Simulation summary

According to r2SCAN+rVV10, the reaction Si-H* + Si3H8 → Si-SiH2(SiH3)* + SiH4 (ligand exchange on a hydrogen-ended surface) on Si(100)-2×1 fully terminated by H–Si–Si–H dimers (1.18 nm² supercell) has a length of the new Si-Si bond in the product of 2.35 Å.